At the hybrid DFT (HSE06) level, oxygen vacancy in amorphous mixed In–Zn oxide, metal ratio In:Zn = 2:1 (structure 2, 168 atoms per cell, E$_{F}$ = E$_{C}$, μ = ½E(O$_{2}$)) (remark: a learned potential made the glass; not checked against measurements) shows an E$_{f}$ at the most stable site (q = +2) of 1.05 eV.
According to scalar-relativistic MP2, an isolated pair of neutral O and Kr atoms (lowest electronic state found, relative to the separate atoms) (remark: not checked against measurements) has an interaction energy ΔE$_{int}$ at 2.8 Å of 0.050 eV.
According to G0W0@r²SCAN + r²SCAN relaxation energies, As on O's site in HfZrO4 (space group P-1) (an ordered alloy, on the 2i site with 1 Hf + 2 Zr + 1 O neighbours at a mean 2.20 Å) (remark: an unsure finite-size correction; the host's gap may be too narrow; not converged with the cell's size; not checked against measurements) has a trap level E$_{t}$ − E$_{v}$ (5+/3+) of 1.91 eV.
According to DFT (r2SCAN), Si on Hf's site in HfSi2 (space group Cmcm) has a defect relaxation volume (216-site supercell) of 2.6 Å3, a d$_{min}$(defect–Si) of 2.46 Å, an off-center displacement of the Si defect atom of 0.55 Å and a Bader net charge of the silicon atom forming the defect of 0.04 e.
According to HSE06 ΔSCF on r²SCAN+rVV10 geometries, a B atom (in B2H5; bonded to 3 H and B, and to O of the surface) of reacted B2H6 (split into B2H5 (on O) and H (on Ga)) on amorphous InGaZnO$_{4}$ surface at a coverage of 6.9 OH per nm² (adsorption density 0.86 nm⁻²) (remark: not checked against measurements; one small patch, and a learned potential made the glass; the surface is metastable, as it has a lower form; other products may be lower) has a B 1s core-level shift (CLS) from the line of B with bonds to 4 H and to B in gas-phase B$_{2}$H$_{6}$ of -0.03 eV.
According to r²SCAN+rVV10, Sn(tBu)(NMe2)3 adsorbed on bare Cu(111) (non-dissociative adsorption, θ = 0.67 nm⁻²) (remark: partly dissociated, with a bond stretched by over 18%; at best metastable, as a reacted form is lower in r2SCAN+rVV10) has a substrate deformation energy E$_{def}$,sub of 0.37 eV, an adsorbate distortion energy of 3.25 eV, an interaction energy between the distorted adsorbate and distorted surface of -5.58 eV and a non-local van der Waals contribution to the adsorption energy of -1.22 eV.
According to TASK on r²SCAN geometries, Te-substituted Si (Fd-3m, dopant site fraction 3.12%, dopant density 1.5×10²¹ cm⁻³) (neutral dopants on a regular lattice, r2SCAN cell of the dopant-free crystal, SOC off) (remark: not checked against measurements) has a fraction of spectral weight remaining in the unfolded band at the Fermi surface (FS) of 62 %, a Te-derived fraction of the band at the Fermi level E$_{F}$ of 14 % and a projected weight of the undoped band on the atom to be replaced, at the Fermi surface of 3.1 %.
At the rev-vdW-DF2 level, TaI$_{5}$(ad) + Al(N(CH$_{3}$)$_{2}$)2(ad) → TaI$_{4}$(ad) + Al(N(CH$_{3}$)$_{2}$)2I(ad) on Al$_{3}$Ta(110) (Al-terminated) (remark: this method puts whole depositions too far uphill) shows a Δ$_{r}$E for separately adsorbed species of -1.83 eV.